Calculated properties

compound	case	theory	remark	result
polar o-phase (Pca21) HfO₂ (011) film with 8 layers of metal ions and vacuum on both sides	polar axis c, with 3 NH3 taken up on each face per 37 Å² cell	r2SCAN+rVV10	not checked against measurements	average bond distance in metal layer 1 counting from the positively polarised surface 2.109 angstrom; average bond distance in metal layer 2 counting from the positively polarised surface 2.140 angstrom; average bond distance in metal layer 3 counting from the positively polarised surface 2.112 angstrom; average bond distance in metal layer 4 counting from the positively polarised surface 2.118 angstrom; average bond distance in metal layer 5 counting from the positively polarised surface 2.115 angstrom; average bond distance in metal layer 6 counting from the positively polarised surface 2.120 angstrom
freestanding ZrO₂ membrane with (101) faces and 2 cation layers, derived from the tetragonal P42/nmc polymorph	indexed on a 3.6 × 3.6 × 5.2 Å cell, in-plane lattice relaxed, with areas as cut, bare	r2SCAN+rVV10	not checked against measurements; the film left that phase as it relaxed, and what it became depends on the search	mean nearest-neighbor cation–anion distance in cation layer 1 from the surface (two-face average) 2.157 angstrom
free-standing TiO₂(001) thin film (rutile, P42/mnm, 7 cation layers)	bare	r2SCAN+rVV10	not checked against measurements	mean nearest-neighbor cation–anion distance in cation layer 1 from the surface (two-face average) 1.825 angstrom; mean nearest-neighbor cation–anion distance in cation layer 2 from the surface (two-face average) 1.951 angstrom; mean nearest-neighbor cation–anion distance in cation layer 3 from the surface (two-face average) 1.924 angstrom; mean nearest-neighbor cation–anion distance in cation layer 4 from the surface (two-face average) 1.938 angstrom
free-standing (110) slab of nonpolar orthorhombic (Pbcn) Hf₀.₅Zr₀.₅O₂ with 2 cation layers	indexed on a 5.0 × 5.7 × 5.2 Å cell, Hf and Zr in alternate planes, bare	r2SCAN+rVV10	not checked against measurements; the film left that phase as it relaxed, and what it became depends on the search	mean nearest-neighbor cation–anion distance in cation layer 1 from the surface (two-face average) 2.081 angstrom
free-standing α-Al₂O₃(0001) slab (corundum, R3̄c) with 8 cation layers	indexed on a 4.8 × 4.8 × 13.0 Å cell, with 1 × (O replaced by NH) on each face per 20 Å² cell	r2SCAN+rVV10	not checked against measurements	mean nearest-neighbor cation–anion distance in cation layer 1 from the surface (two-face average) 1.805 angstrom; mean nearest-neighbor cation–anion distance in cation layer 2 from the surface (two-face average) 1.904 angstrom; mean nearest-neighbor cation–anion distance in cation layer 3 from the surface (two-face average) 1.903 angstrom; mean nearest-neighbor cation–anion distance in cation layer 4 from the surface (two-face average) 1.898 angstrom
(100) slab in vacuum with 8 cation layers cleaved from bulk rock-salt ZnO (space group Fm-3m)	bare	r2SCAN+rVV10	not checked against measurements	mean nearest-neighbor cation–anion distance in cation layer 1 from the surface (two-face average) 2.125 angstrom; mean nearest-neighbor cation–anion distance in cation layer 2 from the surface (two-face average) 2.132 angstrom; mean nearest-neighbor cation–anion distance in cation layer 3 from the surface (two-face average) 2.129 angstrom; mean nearest-neighbor cation–anion distance in cation layer 4 from the surface (two-face average) 2.130 angstrom
4-cation-layer free-standing (0001) slab of hexagonal wurtzite GaN (P63mc)	bare, faces named by its polarization as cut	r2SCAN+rVV10	not checked against measurements; the film left that phase as it relaxed, and what it became depends on the search	average bond distance in metal layer 1 counting from the positively polarised surface 1.841 angstrom; average bond distance in metal layer 2 counting from the positively polarised surface 1.840 angstrom; average bond distance in metal layer 3 counting from the positively polarised surface 1.840 angstrom; average bond distance in metal layer 4 counting from the positively polarised surface 1.841 angstrom
free-standing GeO₂(110) thin film (rutile, P42/mnm, 4 cation layers)	in-plane lattice relaxed, with areas as cut, bare	r2SCAN+rVV10	not checked against measurements	mean nearest-neighbor cation–anion distance in cation layer 1 from the surface (two-face average) 1.865 angstrom; mean nearest-neighbor cation–anion distance in cation layer 2 from the surface (two-face average) 1.883 angstrom